DFT results

Task: estimate the HSE06 result for TiBrCl (space group P4/nmm).
Answer: magnetic moment 0.7 μB per atom

Q: What does PBEsol give for a (001) surface slab of iron nickel oxide (Fe2NiO3) (≈13-Å-thick layer)?
A: The magnetic moment is 1.7 μB per atom.

Q: What does PBEsol give for the (001) surface plane of intermetallic RuCo4 (space group C2/m) (5.3 Å slab) (remark: doubtful)?
A: The magnetic moment is 1.2 μB per atom.

Q: What does r²SCAN give for the (101) surface plane of lanthanum manganese silicide (LaMn2Si2) (space group I4/mmm) (11.1 Å slab)?
A: The magnetic moment is 1.1 μB per atom.